r2SCAN+rVV10 run on β-Si₃N₄(0001) terminated with 6.0 NH₂ and 6.0 NH groups per nm², reaction Ga-N-H* + SiH2I2 → Ga-N-SiH2I* + HI (next cycle's ligand exchange; following N-H* + GaMe3 → N-GaMe2* + CH4 and then N-GaMe2* + NH3 → N-GaMe(NH2)* + CH4 and then N-GaMe(NH2)* + NH3 → N-Ga(NH2)2* + CH4; the grafted Ga is bonded to one N and one NH2 of the surface), 1.50 nm² supercell finished: ZPE contribution to Ea (from the adsorbed state) = -0.02 eV, ZPE correction to the TS energy (relative to separated reactants) = 0.01 eV, ZPE correction to the pre-reaction adsorption energy = 0.04 eV, ΔZPE (separated reactants → separated products) = -0.13 eV
r2SCAN+rVV10 run on H-covered Ge(111), reaction SiH3CH3(g) + H* → SiH2CH3* + H2(g) (exchange with a surface group; the two bonds swap partners) at a surface Ge atom, 1.25 nm² cell finished: ZPE(TS) − ZPE(adsorbed state) = -0.05 eV, ZPE correction to the transition state energy, referenced to the separated reactants = -0.02 eV, ZPE correction to the adsorption energy of the unreacted adsorbed state = 0.02 eV, ΔZPE of reaction (separated reactants → separated products) = -0.10 eV
r2SCAN+rVV10 run on α-cristobalite SiO2(101) with 4.9 single silanols per nm², reaction O-W(NtBu)2(NMe2)* + H2O + H2O → O-W(NtBu)2(OH)* + HNMe2 + H2O (co-reactant's ligand exchange; following O-H* + W(NtBu)2(NMe2)2 → O-W(NtBu)2(NMe2)* + HNMe2; the grafted W is bonded to one O of the surface), 1.63 nm² cell finished: ZPE contribution to Ea (from the adsorbed state) = -0.03 eV, ZPE correction to the TS energy (relative to separated reactants) = 0.13 eV, zero-point correction to the co-adsorption energy of both molecules before reaction = 0.16 eV, ΔZPE (separated reactants → separated products) = 0.06 eV